Simulation summary

ZnFeSc2B in C2/m
functional: r2SCAN
computed band gap: 0.00 eV

InCuMg4 in C2/c, (0 0 1) slab, thickness t = 9.9 Å
functional: PBEsol
surface energy σ: 0.89 J/m²

AlHf3N in Cmcm, Cd_Hf defect (14-fold site), 1 out of 18
functional: r²SCAN+rVV10
DOS near EF (about ±0.4 eV): 0.472 states/eV per atom

VNaCs2O4 in P21/m, (0 1 0) slab, thickness t = 9.2 Å
functional: r2SCAN
surface energy σ: 0.40 J/m²

Zn2CuY3Mg3 in P-62m
functional: HSE06
DOS near EF (about ±0.2 eV): 0.620 states/eV per atom

Ni2LaO4 in I41/a, Vac_O^{0} defect, calculated in a cell of 28 atoms
functional: r2SCAN
average outward displacement of the defect's nearest neighbors: 0.049 angstrom
maximum change in position of a host atom: 0.555 angstrom

Bi3Ag16Ca4Sb in P-43m
functional: PET-MAD-S 1.6 (machine-learned potential)
average volume per atom: 21.2 Å^3/atom

Ga2NiFe4 in R-3m, Vac_Ga^{0} defect, 28-atom host supercell, chemical potentials taken from the elemental phases
functional: r²SCAN+rVV10
remark: doubtful: it includes the strain energy of another functional's geometry
energy of formation: 2.47 eV

Ga3Al5P2As6 in R3m, Mg substituting for Al (site 4 of 5), 1 in 15
functional: SOGGA
remark: doubtful: it includes the strain energy of another functional's geometry
energy of substitution: 0.86 eV

Pd4Ag2Hg in Immm
functional: r2SCAN
DOS near EF (about ±0.4 eV): 0.670 states/eV per atom
polycrystalline shear modulus in the Voigt-Reuss-Hill approximation: 41.07 GPa
aggregate Young's modulus Y (VRH): 112.3 GPa
E_mix (ref. Pd4Ag3 and Pd4Hg3, both Immm): -5.398 meV atom⁻¹
Poisson's ratio from the Hill-averaged bulk and shear moduli: 0.367
isotropic aggregate VP: 3.994 km/s

Ti2Ru in P4/mmm
functional: r2SCAN
a-axis length: 3.070 angstrom
unit-cell parameter c: 9.756 angstrom

AlTi4C2S in P-6m2, (11-20) slab, thickness t = 7.8 Å
functional: PBEsol
surface energy σ: 2.57 J/m²